DFT results

LDA run on LiH2N [C2], neutral point defect V_{H} (site 1 of 2), 32-atom cell finished: net spin moment of the cell = 1 μB, largest spin moment on one atom = 0.284 μB
GGA-PBEsol run on Ba2LaTaO6 [R-3], neutral Ba vacancy, 40-atom cell finished: net spin moment of the cell = 2 μB, largest spin moment on one atom = 0.181 μB
GGA-PBEsol run on GaIn3Te4 [I-42m], point defect Fe_{Ga}, 1 in 4 (remark: doubtful: the moment doesn't fit the electron count, so bands are partly filled on this k-mesh) finished: net spin moment of the cell = 4.185 μB, largest spin moment on one atom = 3.148 μB
AM05 run on arsenic(III) telluride, point defect S_{As} (3-fold site) in a sheet, 12.5% S (remark: doubtful) finished: net spin moment of the cell = 0.292 μB, largest spin moment on one atom = 0.090 μB
vdW-DF-cx run on HfZrS4 [P-3m1], neutral S vacancy (next to 3 Hf), under +1.5% of biaxial strain in the (0001) plane, 24-atom cell (remark: doubtful: the moment doesn't fit the electron count, so bands are partly filled on this k-mesh) finished: net spin moment of the cell = 1.257 μB, largest spin moment on one atom = 0.313 μB
GGA-PBEsol run on cubic SrF2 [Fm-3m], S substituting for F, 1 in 16 finished: net spin moment of the cell = 1 μB, largest spin moment on one atom = 0.420 μB
PBEsol+U run on AuCuO [Cmme], neutral Cu interstitial, 24-atom cell (remark: doubtful) finished: net spin moment of the cell = 0.000 μB, largest spin moment on one atom = 0.000 μB
GGA-PBE run on NbTaAl2O8 [P1], point defect F_{O} (site 4 of 8), 1 in 24 finished: net spin moment of the cell = 1 μB, largest spin moment on one atom = 0.696 μB
GGA-PBEsol run on ZnMg2O3 [P-3m1], point defect Ag_{Zn}, 1 in 4 finished: net spin moment of the cell = 1 μB, largest spin moment on one atom = 0.413 μB
HSEsol run on BiSnSbTe4, neutral point defect Sn_{Bi} in a sheet, 28-atom cell (remark: doubtful) finished: net spin moment of the cell = 0.498 μB, largest spin moment on one atom = 0.054 μB
LDA run on B2 caesium bromide, point defect Te_{Br}, 1 in 16 finished: net spin moment of the cell = 1 μB, largest spin moment on one atom = 0.791 μB
GGA-PBEsol run on HfSSe, point defect P_{S} in a sheet, 8.33% P finished: net spin moment of the cell = 1 μB, largest spin moment on one atom = 0.062 μB